conversion of adsorbed MoOCl<sub>3</sub> and adsorbed aluminum into adsorbed MoOCl<sub>2</sub> and adsorbed AlCl on Mo(110) by RPBE//rev-vdW-DF2 (remark: this method puts whole depositions too far uphill) => ΔE<sub>rxn</sub> (species adsorbed separately) -0.63 eV
fluorinated monoclinic HfO2(-111), with 18.3 F per nm², ligand transfer F* + AlCl(CH3)2 → CH3* + AlFCl(CH3), which hands CH3 to a top Hf atom (originally bonded to 5 F and 3 O; already with 1 CH3 in place of as many F), 1.31 nm² cell by HSE06-D3(BJ)//r2SCAN+rVV10 (remark: not checked against measurements; a surface atom is also pulled from its site; the starting surface has a lower form; the surface is metastable, as it has a lower form) => ΔE<sub>rxn</sub> (separated reactants → adsorbed products, before desorption) -1.32 eV
amorphous Si3N4 with 4.3 NH2 and 4.3 NH per nm², reaction [C6H5S]* + MoCl5 → Cl* + [C6H5S]MoCl4 at a full inhibitor layer of benzenethiol (bound by PhSH + NH2* → C6H5S* + NH3; 3.4 per nm²), less one molecule per cell,, 1.16 nm² cell by rev-vdW-DF2//r2SCAN+rVV10 (remark: not checked against measurements; its edge-sharing tetrahedra may be unusually reactive; one patch of a glass that a learned potential made; the slab has a lower form) => reaction energy from the separated reactants to the separated products -0.12 eV
otherwise H-covered 4H-SiC(11-20), reaction SiCl2(g) → SiCl2* (addition to dangling bonds; the Si atom bridges the two sites) at two bonded surface atoms (bare Si and bare C), 1.07 nm² cell by RPBE//r2SCAN+rVV10 (remark: not checked against measurements) => energy of reaction, from isolated reactants to product -1.13 eV
AlH(CH<sub>3</sub>)Cl(ads) → AlH(CH<sub>3</sub>)(ads) + Cl(ads) on IrAl(110) with mixed Al/Ir termination by r2SCAN+rVV10//rev-vdW-DF2 (remark: this method puts whole depositions too far uphill; a bond is so stretched that an adsorbate may be little more than its pieces) => ΔE<sub>rxn</sub> (species adsorbed separately) 0.16 eV
dissociation step *SiHOH → *OH + *SiH on the (10-15) facet of Ru by RPBE//rev-vdW-DF2 (remark: not checked against measurements) => ΔE<sub>rxn</sub> (species adsorbed separately) -0.64 eV
cyclo[CH(SiH)CHCHCHCH](ad) → C5H5(ad) + SiH(ad) step on the Si termination of hexagonal MoSi<sub>2</sub>(10-11) by optB88-vdW//rev-vdW-DF2 (remark: not checked against measurements) => ΔE<sub>rxn</sub> (species adsorbed separately) 0.32 eV
CHNH<sub>2</sub>(ads) → NH<sub>2</sub>(ads) + CH(ads) on mixed-terminated (Al/Co) CoAl(110) by rev-vdW-DF2 (remark: not checked against measurements) => ΔE<sub>rxn</sub> (species adsorbed separately) -0.62 eV
CH<sub>3</sub>CH<sub>2</sub>CH<sub>2</sub>CH<sub>3</sub>* dissociation to CH<sub>3</sub>CH<sub>2</sub>CH<sub>2</sub>CH<sub>2</sub>* + H* at the (110) surface of tungsten by r2SCAN+rVV10//rev-vdW-DF2 (remark: not checked against measurements) => ΔE<sub>rxn</sub> (species adsorbed separately) -1.09 eV
the reaction Ta(NH2)Cl3* → Ta(NH2)Cl2* + Cl* on N-terminated ε-TaN(10-11) by RPBE//rev-vdW-DF2 (remark: this method puts whole depositions too far uphill) => ΔE<sub>rxn</sub> (species adsorbed separately) -0.78 eV
conversion of adsorbed Ti(NH<sub>2</sub>)Br to adsorbed Ti(HBr)(NH) on the N/Ti-terminated TiN(100) surface by rev-vdW-DF2 (remark: this method puts whole depositions too far uphill) => ΔE<sub>rxn</sub> (species adsorbed separately) 2.90 eV
detachment of acac from SiH in SiHOC(CH<sub>3</sub>)(CHC(CH<sub>3</sub>)(O))* on Co(0001), with both fragments remaining adsorbed, acac: acetylacetonate by rev-vdW-DF2 (remark: not checked against measurements) => ΔE<sub>rxn</sub> (species adsorbed separately) 0.20 eV
amorphous ZrO<sub>2</sub> network, reaction Zr-O + NH3 → Zr-NH2 + H-O of one molecule with one Zr-O bond, one representative bond, d(Zr–O) = 2.02 Å, forming ∠Zr–O–Zr = 107° and 145°, attacked Zr bound to 7 O, leaving O to 3 Zr by r2SCAN+rVV10 (remark: this method missed its lab check on reaction energies; a learned potential made the glass; other bonds change too; the search is unsure in glasses with a metal; the attacked bond doesn't fully break) => ΔE<sub>r</sub> with respect to the isolated gas molecule and the empty glass host (exothermic if < 0) 1.71 eV
elementary step CH<sub>3</sub>C(CH<sub>2</sub>)NH<sub>2</sub>* + * → CH<sub>2</sub>C(CH<sub>2</sub>)NH<sub>2</sub>* + H* on CoSi<sub>2</sub>(111) with Si termination by rev-vdW-DF2 (remark: not checked against measurements) => ΔE<sub>rxn</sub> (species adsorbed separately) -0.12 eV
reaction cyclo[CCHCHCHCHCH]* → CHCHCHCHCHC* on Si-terminated C49-TiSi2(021) (axes a < c < b) by RPBE//rev-vdW-DF2 (remark: not checked against measurements) => ΔE<sub>rxn</sub> (species adsorbed separately) 0.85 eV
COH(ads) → CO(ads) + H(ads) on RhAl(110) with mixed Al/Rh termination by optB88-vdW//rev-vdW-DF2 (remark: not checked against measurements) => ΔE<sub>rxn</sub> (species adsorbed separately) -1.55 eV
reaction SiClN(CH<sub>3</sub>)<sub>2</sub>* → N(CH<sub>3</sub>)<sub>2</sub>* + SiCl* on Ru/Si-terminated CsCl-type RuSi(110) by r2SCAN+rVV10//rev-vdW-DF2 (remark: not checked against measurements) => ΔE<sub>rxn</sub> (species adsorbed separately) 0.93 eV
surface reaction CCHCHCO_ads → CCHCHC_ads + O_ads on Rh(111) with 6.0 × 10¹⁴ cm⁻² of preadsorbed O, 1.01 nm² surface supercell by rev-vdW-DF2 (remark: not checked against measurements; the layer rearranges into a higher form than its reference, and a lower one may exist) => ΔE<sub>rxn</sub> (species adsorbed separately) 0.49 eV
Si(111) surface with each topmost Si atom bonded to one H atom, etch step (*Si)3Si• + ClF3(g) → (*Si)3SiF + ClF2(g) (the dangling bond taking F from ClF3), 1.15 nm² supercell by rev-vdW-DF2//r2SCAN+rVV10 (remark: not checked against measurements; other bonds change too) => reaction energy from separated reactants to separated products -3.61 eV, ΔE (separated reactants → adsorbed products) -3.06 eV
elementary step C<sub>2</sub>H<sub>4</sub>* + * → CH<sub>2</sub>CH* + H* on NiSi<sub>2</sub>(111) with Si termination by rev-vdW-DF2 (remark: not checked against measurements) => ΔE<sub>rxn</sub> (species adsorbed separately) 0.43 eV
Si<sub>0.5</sub>Ge<sub>0.5</sub>(100)-(2×1), with one H on each dimer atom, etch step (*Si)2(*SiH)GeH + F2(g) → (*Si)2GeHF + *SiHF (F2 breaking the Ge-Si dimer bond), site with one Ge atom initially bonded to one H (1.54 Å) and three Si (2.40, 2.41, 2.44 Å), 1.22 nm² surface cell by ωB97M-V//r2SCAN+rVV10 (remark: not checked against measurements; one random arrangement of the alloy) => reaction energy referenced to the separated reactants -7.16 eV, product energy relative to the isolated reactants, at the most favourable site found -7.34 eV
dried amorphous SiO<sub>2</sub> with 1.4 × 10¹⁴ free OH/cm² and strained, exposed surface Si, reaction BCl3 → BCl2* + Cl*, 1.45 nm² surface unit cell by ωB97M-V//r2SCAN+rVV10 with a CCSD(T) cluster correction (remark: not checked against measurements; one patch of a glass that a learned potential made; the slab has a lower form) => ΔE, separated reactants → adsorbed products -1.96 eV
surface step BH<sub>2</sub>OC(CH<sub>3</sub>)(CHC(CH<sub>3</sub>)(O))* → BHOC(CH<sub>3</sub>)(CHC(CH<sub>3</sub>)(O))* + H* on the Ir(111) surface by optB88-vdW//rev-vdW-DF2 (remark: not checked against measurements) => ΔE<sub>rxn</sub> (species adsorbed separately) -0.19 eV
amorphous Al2O3 with 7.2 OH per nm², carrying the product of Mo(cht)(CO)3 → Mo(cht)(CO)2* + CO, reaction Mo(cht)(CO)2* + H2 → MoH(CO)2(cht·H)*, 1.11 nm² surface unit cell by ωB97M-V//r2SCAN+rVV10 (remark: not checked against measurements; one patch of a glass that a learned potential made; the slab has a lower form) => ΔE, separated reactants → adsorbed products 0.57 eV
BBB(ads) → B2(ads) + B(ads) on NiSi(111) with mixed Ni/Si termination by RPBE//rev-vdW-DF2 (remark: not checked against measurements; the surface itself rearranges) => ΔE<sub>rxn</sub> (species adsorbed separately) -0.36 eV
the reaction Ru(CH3)F4* → RuF4* + CH3* on Al-terminated RuAl(100) by RPBE//rev-vdW-DF2 (remark: this method puts whole depositions too far uphill) => ΔE<sub>rxn</sub> (species adsorbed separately) -0.30 eV
amorphous SiBCN with 8% H (modelled as Si28B24N54C8H10), reaction B-C + H2O → B-OH + H-C of one molecule with one B-C bond, mean over 3 typical bonds by rev-vdW-DF2 on r2SCAN+rVV10 geometries (remark: the same calculation in r2SCAN+rVV10 missed its lab check on reaction energies; the glass is a bond-switching model; this glass's gap and easiest reactions may be those of defects; many such bonds gave no path) => ΔE<sub>r</sub> with respect to the isolated gas molecule and the empty glass host (exothermic if < 0) -0.11 eV
reaction C6H6* → cyclo[CCHCHCHCHCH]* + H* on Al-terminated Al3Ti(110) by RPBE//rev-vdW-DF2 (remark: not checked against measurements) => ΔE<sub>rxn</sub> (species adsorbed separately) 0.59 eV
CHCC dissociation into CH and C2 on the Si-terminated (011) surface of IrSi (lattice axes b < a < c) by rev-vdW-DF2 (remark: not checked against measurements) => ΔE<sub>rxn</sub> (species adsorbed separately) 0.92 eV